Relaxed structures from a DFT study of Mn substituting for Ru at the Σ9 (221)[1-10] symmetric tilt grain boundary in CsCl-type RuAl

They can include metastable forms and reference structures, such as a clean host or a free molecule. Learned potentials proposed many of the starting structures, and made any amorphous part.

A bicrystal and its third vector (Al72MnRu71, net moment 3 μB), relaxed in r2SCAN:
144
Lattice="6.328 6.328 -0.0018 -6.328 6.328 -0.0018 0 -0.0068 24.4356" pbc="T T T"
Al 0 2.815 0.018
Ru -2.108 4.211 0.002
Ru 2.108 4.211 0
Al -4.213 5.723 0.003
Al 0 5.719 -0.001
Al 4.213 5.723 0.001
Al -2.109 9.147 -0.002
Al 2.109 9.147 0
Ru 0 10.542 -0.003
Ru -4.216 7.878 1.268
Ru 0 7.874 1.258
Ru 4.217 7.878 1.27
Al 0 12.603 1.648
Al -2.107 6.269 1.674
Al 2.108 6.269 1.672
Ru -4.217 4.907 2.192
Ru 0 4.907 2.187
Ru 4.217 4.907 2.19
Al 0 9.95 2.638
Al -2.107 3.625 2.658
Al 2.107 3.625 2.657
Ru 0 2.113 2.941
Ru -2.113 8.448 2.937
Ru 2.114 8.448 2.939
Al -4.214 7.013 3.687
Al 0 7.013 3.671
Al 4.215 7.013 3.689
Ru 0 11.973 4.129
Ru -2.106 5.638 4.169
Ru 2.107 5.638 4.167
Al 0 4.172 4.638
Al -2.109 10.528 4.655
Al 2.109 10.528 4.657
Ru -2.114 2.82 5.1
Ru 2.114 2.82 5.099
Ru 0 9.145 5.078
Al 0 1.435 5.577
Al -2.108 7.777 5.561
Al 2.108 7.777 5.563
Ru -4.216 6.332 6.107
Ru 0 6.299 6.083
Ru 4.216 6.332 6.108
Al 0 11.241 6.556
Al -2.117 4.884 6.67
Al 2.117 4.884 6.668
Ru 0 3.512 7.127
Ru -2.072 9.853 7.173
Ru 2.073 9.853 7.175
Al 0 8.387 7.505
Al -2.103 2.13 7.584
Al 2.104 2.13 7.582
Ru 0 0.624 8.09
Ru -2.097 7.039 8.054
Ru 2.097 7.039 8.056
Al -4.146 5.675 8.539
Al 0 5.675 8.541
Al 4.146 5.675 8.537
Mn 0 10.485 9.234
Ru -2.086 4.218 9.263
Ru 2.086 4.218 9.262
Al 0 2.697 9.558
Al -2.202 9.006 9.603
Al 2.202 9.006 9.605
Ru -4.246 7.723 10.046
Ru 4.246 7.723 10.048
Ru 0 7.863 10.022
Al -2.118 6.372 10.542
Al 2.118 6.372 10.544
Al 0 0.06 10.612
Ru -4.32 4.76 10.935
Ru 4.32 4.76 10.933
Ru 0.001 4.776 10.951
Al -2.127 3.504 12.082
Al 2.127 3.504 12.086
Ru 0 2.132 12.235
Al -4.22 6.916 12.233
Al 0 6.921 12.194
Al 4.22 6.916 12.235
Ru -2.112 8.427 12.222
Ru 2.112 8.427 12.224
Al 0 9.822 12.416
Ru -4.194 4.772 13.495
Ru 0 4.759 13.492
Ru 4.195 4.772 13.493
Al 0 0.042 13.9
Al -2.102 6.382 13.888
Al 2.102 6.382 13.89
Ru -4.215 7.736 14.42
Ru 0 7.734 14.397
Ru 4.215 7.736 14.422
Al 0 2.681 14.879
Al -2.099 9.024 14.87
Al 2.099 9.024 14.872
Ru -2.101 4.195 15.145
Ru 2.101 4.196 15.144
Ru 0 10.54 15.187
Al -4.217 5.633 15.905
Al 0 5.635 15.903
Al 4.217 5.633 15.904
Ru 0 0.677 16.4
Ru -2.108 7.007 16.385
Ru 2.108 7.007 16.387
Al -2.11 2.123 16.872
Al 2.11 2.123 16.87
Al 0 8.452 16.86
Ru 0 3.5 17.315
Ru -2.109 9.826 17.311
Ru 2.109 9.826 17.312
Al -2.11 4.867 17.774
Al 2.11 4.867 17.772
Al 0 11.195 17.787
Ru -4.217 6.316 18.328
Ru 0 6.315 18.327
Ru 4.217 6.316 18.33
Al 0 1.436 18.891
Al -2.109 7.763 18.881
Al 2.109 7.763 18.883
Ru -2.109 2.806 19.349
Ru 2.11 2.806 19.347
Ru 0 9.13 19.345
Al 0 4.181 19.794
Al -2.108 10.508 19.791
Al 2.108 10.508 19.793
Ru -2.11 5.623 20.271
Ru 2.111 5.623 20.269
Ru 0 11.954 20.275
Al -4.218 6.998 20.755
Al 0 6.996 20.752
Al 4.218 6.999 20.757
Ru 0 2.103 21.509
Ru -2.108 8.431 21.499
Ru 2.108 8.431 21.501
Al -2.11 3.611 21.789
Al 2.111 3.611 21.787
Al 0 9.939 21.784
Ru -4.218 4.894 22.249
Ru 0 4.895 22.246
Ru 4.219 4.894 22.248
Al -2.11 6.255 22.767
Al 2.11 6.255 22.765
Al 0 12.583 22.772
Ru -4.219 7.864 23.171
Ru 0 7.861 23.168
Ru 4.22 7.864 23.173

A bicrystal and its third vector (Al24MnRu23, net moment 3.6 μB), relaxed in r2SCAN:
48
Lattice="4.2186 0 0 2.1093 6.328 0.0056 0.0001 0.0217 24.4602" pbc="T T T"
Al 4.218 2.825 0.02
Ru 2.108 1.555 1.263
Al 2.108 6.28 1.654
Ru 4.218 4.911 2.181
Al 2.108 3.626 2.651
Ru 4.218 2.125 2.943
Al 2.109 0.693 3.685
Ru 2.109 5.65 4.129
Al 4.218 4.191 4.653
Ru 2.109 2.824 5.102
Al 4.219 1.438 5.583
Ru 4.219 6.309 6.098
Al 2.109 4.921 6.569
Ru 4.219 3.54 7.239
Al 2.11 2.055 7.524
Ru 4.219 0.658 8.096
Al 4.219 5.736 8.542
Mn 2.11 4.162 9.202
Al 4.219 2.635 9.638
Ru 2.11 1.471 10.041
Al 4.22 0.036 10.613
Ru 4.22 4.77 10.908
Al 2.11 0.613 12.23
Ru 4.22 2.141 12.233
Al 2.11 3.527 12.428
Ru 4.22 4.827 13.503
Al 4.22 0.095 13.921
Ru 2.11 1.463 14.418
Al 4.219 2.754 14.888
Ru 2.11 4.261 15.209
Al 4.219 5.692 15.918
Ru 4.219 0.743 16.412
Al 2.11 2.185 16.879
Ru 4.219 3.559 17.338
Al 2.11 4.93 17.802
Ru 2.11 0.05 18.348
Al 4.219 1.496 18.907
Ru 2.109 2.865 19.366
Al 4.219 4.241 19.813
Ru 2.109 5.686 20.293
Al 2.109 0.731 20.775
Ru 4.218 2.164 21.524
Al 2.109 3.674 21.804
Ru 4.218 4.957 22.266
Al 2.109 6.319 22.787
Ru 2.109 1.601 23.193
Ru 2.108 4.237 24.451
Al 4.218 5.749 24.455
